{"formula": "zinc-blende GaP", "case": "Au incorporated on the Ga sublattice (Au_{Ga}), charge -1, spin 1/2, about Cs symmetry, nucleus: Au with 4 P at 2.40 to 2.42 Å, part of the defect, 2.42 Å from the atom with the most spin", "xc": "r²SCAN on HSE06 geometries", "Voronoi spin population of the atom [electrons]": 0.213}
{"formula": "a shorted capacitor of wurtzite Zn0.67Mg0.33O (0001) between Al-ended IrAl(001) electrodes", "case": "8 cation planes thick, ordered alloy with zigzag chains of the rarer cation, CsCl-type IrAl strained to fit the film, single domain, planes counted from the interface that the polarization points away from", "xc": "r²SCAN+rVV10", "remark": "not checked against measurements; the electrode is strained by up to 6.2%; an interface reacted", "average Bader charge of the cations in cation plane 1 [e]": 1.28, "average Bader charge of the cations in cation plane 2 [e]": 1.39, "average Bader charge of the cations in cation plane 3 [e]": 1.40, "average Bader charge of the cations in cation plane 4 [e]": 1.40, "average Bader charge of the cations in cation plane 5 [e]": 1.40, "average Bader charge of the cations in cation plane 6 [e]": 1.40}